Simulation summary

r²SCAN-D4//ωB97X-D3(BJ) gives the As⁺ + F⁻ ion-pair channel in gas-phase electron–AsF collisions (remark: not checked against measurements; an atom's spin-orbit lowering may be too small) a thermodynamic threshold (T = 0 K) of 10.97 eV. CCSD(T)//ωB97X-D3(BJ) predicts that the gas-phase electron-impact dissociative ionization PdS + e⁻ → Pd⁺ + S + 2e⁻ (remark: not checked against measurements; a large triples correction; includes a large, rough spin-orbit shift) has a thermodynamic threshold (T = 0 K) of 10.90 eV. CCSD(T)//ωB97X-D3(BJ) gives the gas-phase dissociative ionization e⁻ + WF2Cl3 → WFCl3⁺ + F + 2 e⁻ (remark: not checked against measurements) a thermodynamic threshold (T = 0 K) of 12.78 eV. r²SCAN-D4//ωB97X-D3(BJ) predicts that the CF3C⁻ + N dissociation channel of electron attachment to an isolated CF3CN molecule (parent molecule: trifluoroacetonitrile) (remark: not checked against measurements) has a thermodynamic threshold (T = 0 K) of 6.31 eV. ωB97M-V//ωB97X-D3(BJ) predicts that the gas-phase dissociative ionization e⁻ + AlEt2Cl → AlEt2 + Cl⁺ + 2 e⁻ (remark: not checked against measurements) has a thermodynamic threshold (T = 0 K) of 18.35 eV. B2GP-PLYP-D3(BJ)//ωB97X-D3(BJ) gives the gas-phase ion-pair formation e⁻ + SiH3CH2SiH2Me → SiH3CH2SiHCH3⁺ (rearranged) + H⁻ + e⁻ (parent molecule: 1,3-disilabutane) (remark: not checked against measurements) a thermodynamic threshold (T = 0 K) of 9.57 eV. B2GP-PLYP-D3(BJ)//ωB97X-D3(BJ) predicts that the gas-phase dissociative electron attachment e⁻ + Si2H5Cl → SiH3SiHCl + H⁻ (parent molecule: chlorodisilane) (remark: not checked against measurements) has a thermodynamic threshold (T = 0 K) of 3.16 eV. r²SCAN-D4//ωB97X-D3(BJ) predicts that the dissociative attachment process e + TeO2F → O⁻ + TeOF in the gas phase (remark: not checked against measurements) has a thermodynamic threshold (T = 0 K) of 1.18 eV. CCSD(T)//ωB97X-D3(BJ) predicts that the gas-phase dissociative ionization e⁻ + AlH3(py) → AlH3⁺ + pyridine + 2 e⁻ (py: pyridine) (remark: not checked against measurements) has a thermodynamic threshold (T = 0 K) of 11.74 eV. B2GP-PLYP-D3(BJ)//ωB97X-D3(BJ) predicts that the In(OH)2⁻ + Cl dissociation channel of electron attachment to an isolated InCl(OH)2 molecule (remark: not checked against measurements) has a thermodynamic threshold (T = 0 K) of 1.29 eV. r²SCAN-D4//ωB97X-D3(BJ) gives the gas-phase dissociative ionization e⁻ + IrCp(CO)(NH3) → IrCp(CO) + NH3⁺ + 2 e⁻ (remark: not checked against measurements; a ground state's spin is unsure) a thermodynamic threshold (T = 0 K) of 11.36 eV. r²SCAN-D4//ωB97X-D3(BJ) predicts that the gas-phase ion-pair formation e⁻ + IrCp(PH3) → Ir(PH3)⁺ + Cp⁻ + e⁻ (remark: not checked against measurements) has a thermodynamic threshold (T = 0 K) of 9.02 eV.